With r²SCAN+rVV10, we obtain for rutile TiO2 ((100) film at +0.5% biaxial strain, space group Pnnm) (remark: not checked against measurements) an oxygen character of the valence-band-edge states of 0.97 and a fraction of Ti character at the bottom of the conduction band of 0.96.